Within r²SCAN+rVV10 with HSE06 band edges, orthorhombic Pd3B(010)/ferroelectric orthorhombic HfO2(210) (remark: this method failed a lab check: a barrier's change between two metals on one substrate) is found to have an n-type Schottky barrier height of 2.61 eV and a p-type Schottky barrier height of 3.43 eV.
Fm-3m Mg2Ge(111) on Pmn21 Ag3PSe4(010) was studied in r²SCAN+rVV10 with HSE06 band edges, where its band offset VBM(Mg2Ge) − VBM(Ag3PSe4) equals 0.84 eV and its band offset CBM(Mg2Ge) − CBM(Ag3PSe4) equals -0.06 eV.
Within r²SCAN with dielectric-dependent hybrid r²SCAN band edges, a-HfO2 on 4H-SiC(0001) (remark: a learned potential made the glass; this method failed its lab check) is found to have a hole injection barrier of 2.28 eV and an IPE barrier Φe of 4.01 eV. In the lab, the interface of SiC with HfO2 (amorphous) shows a valence band offset of 1.74 eV (in size, film, approximate).
cubic RuAl(110)/hexagonal MoSe2(0001) was studied in r²SCAN+rVV10 (remark: this method failed a lab check: work of separation), where its work per unit area to separate the interface into two free surfaces equals 1.24 J/m2.
Within r²SCAN, the crystalline CdMo–a-HfSiO4 interface, with 4.5 O/nm² at the interface (remark: a learned potential made the glass; this method failed its lab check) is found to have an eWF of 4.752 eV.
a Rh(111) coating on BN(110) (zinc blende type) was studied in r²SCAN+rVV10 (remark: this method failed its lab check), where its reversible work per unit area to separate the interface into two free surfaces equals 2.00 J/m2, its work of adhesion (capped at twice the metal surface energy) equals 2.00 J/m2 and its contact angle θ equals 105 deg.
Within r²SCAN+rVV10 with HSE06 band edges, the orthorhombic Ag2BaSnSe4(010)/rhombohedral InSe(0001) heterojunction is found to have a band offset VBM(Ag2BaSnSe4) − VBM(InSe) of 0.63 eV and a band offset CBM(Ag2BaSnSe4) − CBM(InSe) of 0.38 eV.
Within r²SCAN+rVV10, α2-Ti3Al(0001)/antifluorite Li2O(111) is found to have a shortest nearest-neighbor distance across the interface of 1.93 angstrom and an interface dipole potential of 3.83 eV.